Simulation summary

bixbyite indium oxide (space group Ia-3), aluminum atom occupying an indium lattice site paired with a nitrogen atom occupying an oxygen lattice site, charge 0, spin 1/2, on the In site with 6 O at a mean 2.18 Å, about C1 symmetry, nucleus: In with 5 O at 2.11 to 2.22 Å and 1 N at 2.47 Å, 2.47 Å from the atom with the most spin / DFT-HSE06 (remark: the isotropic part lacks core polarization) / ¹¹⁵In hyperfine A-tensor eigenvalue with the smallest absolute value: -139 MHz / principal ¹¹⁵In hyperfine coupling constant of intermediate magnitude: -191 MHz / ¹¹⁵In HFC tensor principal value of greatest magnitude: -193 MHz
zinc-blende InP (space group F-43m), Se on P's site next to a vacancy of P, charge +1, spin 1/2, about C1 symmetry, nucleus: In with 2 P at 2.62 to 2.70 Å, 1 Se at 3.10 Å and 2 In at 3.14 to 3.29 Å, 3.14 Å from the atom with the most spin / DFT-HSE06 (remark: this charge is never the stable one; the isotropic part lacks core polarization) / ¹¹⁵In hyperfine A-tensor eigenvalue with the smallest absolute value: -350 MHz / principal ¹¹⁵In hyperfine coupling constant of intermediate magnitude: -522 MHz / ¹¹⁵In HFC tensor principal value of greatest magnitude: -536 MHz